{"formula": "Ta2CoRu5", "sg": "I4/mmm", "xc": "DFT (LDA)", "density of states within about 0.2 eV of the Fermi level [states/eV per atom]": 1.062}
{"formula": "K3NaMoWO8", "sg": "P3m1", "case": "+1% uniaxial strain along [11-20]", "xc": "MACE-MPA-0 (machine-learned potential)", "remark": "doubtful: the cells may differ in a second way, such as a distortion that only some of them made, so their differences needn't come from the stated change", "volume [Å³/atom]": 19}
{"formula": "Ta2CrRu", "sg": "Fm-3m", "xc": "GAM", "remark": "without LO-TO splitting", "highest zone-center phonon [cm-1]": 283}
{"formula": "GaAlB2N4", "sg": "Cm", "xc": "DFT-PBEsol", "longitudinal speed of sound in a polycrystal [km/s]": 10.44, "transverse speed of sound in a polycrystal [km/s]": 6.096, "elastic Debye temperature [K]": 995.2}